When an O atom (bonded to 3 In and 1 Zn; 2.64 Å from the defect) at an O vacancy (charge +2; the missing O was bonded to 2 In and 1 Ga; nearest metals In at 2.5 Å, In at 2.6 Å, Ga at 2.6 Å, Ga at 3.2 Å and Zn at 3.2 Å) in a-InGaZnO4 model prepared by cooling at 3 K/ps is calculated with r²SCAN (remark: not checked against measurements; a learned potential made the glass; without the cell's charged background, about 0.2 eV higher per unit of positive charge; with the core hole its sign may differ), the initial-state O 1s binding-energy shift (relative to its element's mean in the defect-free film) is -0.01 eV and the initial-state O 1s binding-energy shift (relative to the same atom without the defect) is 0.28 eV.